First-principles data

DFT-r2SCAN gives CaGaAl (P-6m2) a G of 29 GPa and a Young's modulus of 70 GPa. DFT-r2SCAN gives CuGe2P3 (#9) a G of 59 GPa and a Young's modulus of 146 GPa. DFT-r2SCAN gives BrCu (#225) a G of 14 GPa and a Young's modulus of 39 GPa. DFT-r2SCAN predicts that LaMnAsO6 (P312) has a G of 67 GPa and a Young's modulus of 178 GPa.